Within DFT-HSE06, the (010) surface of In4GaP4Sb in Imm2 (8.4 Å film) is found to have an ionization potential (IP) of 4.94 eV.

Within DFT-PBEsol, AlInS₂ (010) in No. 46 (9.0 Å film) is found to have an ionization potential (IP) of 5.50 eV.

Within HSEsol, Zn₃Hg₂Te₅ (010) in No. 8 (8.8 Å film) is found to have an ionization potential (IP) of 5.62 eV.

Within DFT-r2SCAN, a sheet of BiSbSeTe2 (remark: doubtful) is found to have an ionization potential (IP) of 5.34 eV.